Crystal	System	Theory	Remark	Result
solid Si3O3Cl6 (SMILES Cl[Si]1(Cl)O[Si](Cl)(Cl)O[Si](Cl)(Cl)O1)	molecular crystal, SG P-1, 2 f.u./primitive cell	r2SCAN-D4//rev-vdW-DF2	the same calculation in rev-vdW-DF2 missed its lab check on differences between like compounds; melting and decomposition are ignored	log10 of the -25 °C saturation vapor pressure in Pa 0.5; log10 of the 25 °C saturation vapor pressure in Pa 3.1; log10 of the 75 °C saturation vapor pressure in Pa 4.9; temperature for a sublimation pressure of 1 Torr 277 K
solid In(C5H10NOS)(Et)2 (C5H10NOS has SMILES CCN(CC)C(=O)[S-])	molecules joined by long bonds, space group P21/c, 4 formula units per primitive cell	r2SCAN-D4//rev-vdW-DF2	the same calculation in rev-vdW-DF2 missed its lab check on differences between like compounds; melting and decomposition are ignored; this method overstates metal-organics' vapor pressures, on average over tenfold	log10 of the 25 °C saturation vapor pressure in Pa -1.6; log10 of the 50 °C saturation vapor pressure in Pa 0.0; log10 of the 100 °C saturation vapor pressure in Pa 2.5; log10 of the 150 °C saturation vapor pressure in Pa 4.4; temperature for a sublimation pressure of 1 Torr 365 K
solid Al2(OtBu)6	molecular crystal, space group P-1, 1 formula unit per primitive cell, hypothetical packing copied from the In analogue, an ordered model of a disordered crystal	r2SCAN-D4//rev-vdW-DF2	the same calculation in rev-vdW-DF2 missed its lab check on differences between like compounds; melting and decomposition are ignored; this method overstates metal-organics' vapor pressures, on average over tenfold	log10 of the 25 °C saturation vapor pressure in Pa -1.1; log10 of the 100 °C saturation vapor pressure in Pa 2.8; log10 of the 150 °C saturation vapor pressure in Pa 4.7; log10 of the 200 °C saturation vapor pressure in Pa 6.1; temperature for a sublimation pressure of 1 Torr 357 K
solid Ti(C7H9N)Br4 (C7H9N has SMILES Cc1cccc(C)n1)	molecules packed in space group C2, Z(primitive) = 2	r2SCAN-D4//rev-vdW-DF2	the same calculation in rev-vdW-DF2 missed its lab check on differences between like compounds; melting and decomposition are ignored; this method overstates metal-organics' vapor pressures, on average over tenfold	log10 of the 25 °C saturation vapor pressure in Pa -2.2; log10 of the 125 °C saturation vapor pressure in Pa 2.3; log10 of the 175 °C saturation vapor pressure in Pa 3.8; log10 of the 225 °C saturation vapor pressure in Pa 5.0; temperature for a sublimation pressure of 1 Torr 393 K
Ta<sub>2</sub>Br<sub>10</sub> crystal	molecular crystal, SG C2/m, 3 f.u./primitive cell	rev-vdW-DF2	this method missed its lab check on differences between like compounds; melting and decomposition are ignored; this functional's sublimation energies depend on the pseudopotentials	log10 of the 25 °C saturation vapor pressure in Pa -2.5; log10 of the 75 °C saturation vapor pressure in Pa 0.0; log10 of the 125 °C saturation vapor pressure in Pa 1.9; log10 of the 175 °C saturation vapor pressure in Pa 3.4; temperature for a sublimation pressure of 1 Torr 405 K
solid Ga2(mmp)2Cl4	molecular crystal, SG P21/c, 2 f.u./primitive cell	rev-vdW-DF2	this method missed its lab check on differences between like compounds; melting and decomposition are ignored; this method overstates metal-organics' vapor pressures, on average over tenfold; this functional's sublimation energies depend on the pseudopotentials	log10 of the 25 °C saturation vapor pressure in Pa -6.6; log10 of the 150 °C saturation vapor pressure in Pa 0.6; log10 of the 200 °C saturation vapor pressure in Pa 2.4; log10 of the 250 °C saturation vapor pressure in Pa 3.8; temperature for a sublimation pressure of 1 Torr 466 K
Al<sub>2</sub>I<sub>6</sub> crystal	molecular crystal, SG P21/c, 2 f.u./primitive cell	PBE0-D4//rev-vdW-DF2	the same calculation in rev-vdW-DF2 missed its lab check on differences between like compounds; melting and decomposition are ignored; a very soft mode may overstate the entropy and pressure	log10 of the 25 °C saturation vapor pressure in Pa -7.4; log10 of the 125 °C saturation vapor pressure in Pa -1.6; log10 of the 175 °C saturation vapor pressure in Pa 0.4; log10 of the 225 °C saturation vapor pressure in Pa 1.9; temperature for a sublimation pressure of 1 Torr 506 K
solid Cu2(C10H17N2)2 (C10H17N2 has SMILES CC1(C)CC2CC(C)(C)[N-]C2=N1)	orthorhombic molecular crystal in Pbca with 4 formula units in the unit cell	PBE0-D4//rev-vdW-DF2	the same calculation in rev-vdW-DF2 missed its lab check on differences between like compounds; melting and decomposition are ignored; this method overstates metal-organics' vapor pressures, on average over tenfold	log10 of the 25 °C saturation vapor pressure in Pa -6.6; log10 of the 200 °C saturation vapor pressure in Pa 2.1; log10 of the 250 °C saturation vapor pressure in Pa 3.5; log10 of the 300 °C saturation vapor pressure in Pa 4.7; temperature for a sublimation pressure of 1 Torr 473 K
HfCl<sub>4</sub> crystal	chain structure, P2/c, Z = 2 (primitive cell)	r2SCAN+rVV10//rev-vdW-DF2	the same calculation in rev-vdW-DF2 missed its lab check on differences between like compounds; melting and decomposition are ignored	log10 of the 25 °C saturation vapor pressure in Pa -3.4; log10 of the 75 °C saturation vapor pressure in Pa -0.7; log10 of the 125 °C saturation vapor pressure in Pa 1.2; log10 of the 175 °C saturation vapor pressure in Pa 2.7; temperature for a sublimation pressure of 1 Torr 428 K
solid Cu2(C7H12N3)2 (C7H12N3 has SMILES C1CN=C2[N-]CCCN2C1)	molecular crystal, SG P21/c, 2 f.u./primitive cell	rev-vdW-DF2	this method missed its lab check on differences between like compounds; melting and decomposition are ignored; this method overstates metal-organics' vapor pressures, on average over tenfold; a very soft mode may overstate the entropy and pressure; this functional's sublimation energies depend on the pseudopotentials	log10 of the 25 °C saturation vapor pressure in Pa -11.9; log10 of the 250 °C saturation vapor pressure in Pa 0.6; log10 of the 300 °C saturation vapor pressure in Pa 2.1; log10 of the 350 °C saturation vapor pressure in Pa 3.3; temperature for a sublimation pressure of 1 Torr 575 K
GeCl<sub>4</sub> crystal	molecular crystal, SG P21/c, 4 f.u./primitive cell	r2SCAN+rVV10//rev-vdW-DF2	the same calculation in rev-vdW-DF2 missed its lab check on differences between like compounds; melting and decomposition are ignored	log10 of the -100 °C saturation vapor pressure in Pa -1.2; log10 of the -50 °C saturation vapor pressure in Pa 2.1; log10 of the 0 °C saturation vapor pressure in Pa 4.1; log10 of the 25 °C saturation vapor pressure in Pa 4.8; temperature for a sublimation pressure of 1 Torr 224 K
solid Zn2(S2CNEt2)2(Et)2	molecular crystal, SG P21/c, 2 f.u./primitive cell	r2SCAN-D4//rev-vdW-DF2	the same calculation in rev-vdW-DF2 missed its lab check on differences between like compounds; melting and decomposition are ignored; this method overstates metal-organics' vapor pressures, on average over tenfold	log10 of the 25 °C saturation vapor pressure in Pa -2.9; log10 of the 100 °C saturation vapor pressure in Pa 1.1; log10 of the 150 °C saturation vapor pressure in Pa 3.0; log10 of the 200 °C saturation vapor pressure in Pa 4.5; temperature for a sublimation pressure of 1 Torr 398 K
solid Y(C5HMe4)3 (C5HMe4 has SMILES Cc1c(C)c(C)[cH-]c1C)	molecular crystal, space group R-3, 2 formula units per primitive cell	PBE0-D4//rev-vdW-DF2	the same calculation in rev-vdW-DF2 missed its lab check on differences between like compounds; melting and decomposition are ignored; this method overstates metal-organics' vapor pressures, on average over tenfold	log10 of the 25 °C saturation vapor pressure in Pa -3.4; log10 of the 200 °C saturation vapor pressure in Pa 4.2; log10 of the 250 °C saturation vapor pressure in Pa 5.4; log10 of the 300 °C saturation vapor pressure in Pa 6.4; temperature for a sublimation pressure of 1 Torr 408 K
solid Ti(C5H4SiMe3)(C7H7) (C5H4SiMe3 has SMILES C[Si](C)(C)c1cc[cH-]c1, C7H7 has SMILES C1=CC=C[CH-]C=C1)	molecular crystal, space group P21/c, 4 formula units per primitive cell, hypothetical packing copied from the Zr analogue	PBE0-D4//rev-vdW-DF2	the same calculation in rev-vdW-DF2 missed its lab check on differences between like compounds; melting and decomposition are ignored; this method overstates metal-organics' vapor pressures, on average over tenfold	log10 of the 25 °C saturation vapor pressure in Pa 0.5; log10 of the 75 °C saturation vapor pressure in Pa 2.8; log10 of the 125 °C saturation vapor pressure in Pa 4.5; log10 of the 175 °C saturation vapor pressure in Pa 5.8; temperature for a sublimation pressure of 1 Torr 332 K
Al(acac)3(s)	molecular crystal, SG P21/c, 4 f.u./primitive cell	r2SCAN-D4//rev-vdW-DF2	the same calculation in rev-vdW-DF2 missed its lab check on differences between like compounds; melting and decomposition are ignored; this method overstates metal-organics' vapor pressures, on average over tenfold; a very soft mode may overstate the entropy and pressure	log10 of the 25 °C saturation vapor pressure in Pa -1.8; log10 of the 75 °C saturation vapor pressure in Pa 1.3; log10 of the 125 °C saturation vapor pressure in Pa 3.7; log10 of the 175 °C saturation vapor pressure in Pa 5.5; temperature for a sublimation pressure of 1 Torr 363 K
solid Al(C7H9N)Cl3 (C7H9N has SMILES Cc1cncc(C)c1)	molecular solid, P-1, 2 f.u. per primitive cell, assumed isostructural with the gallium analogue	rev-vdW-DF2	this method missed its lab check on differences between like compounds; melting and decomposition are ignored; this method overstates metal-organics' vapor pressures, on average over tenfold; a very soft mode may overstate the entropy and pressure; this functional's sublimation energies depend on the pseudopotentials	log10 of the 25 °C saturation vapor pressure in Pa -3.8; log10 of the 100 °C saturation vapor pressure in Pa 0.3; log10 of the 150 °C saturation vapor pressure in Pa 2.2; log10 of the 200 °C saturation vapor pressure in Pa 3.7; temperature for a sublimation pressure of 1 Torr 421 K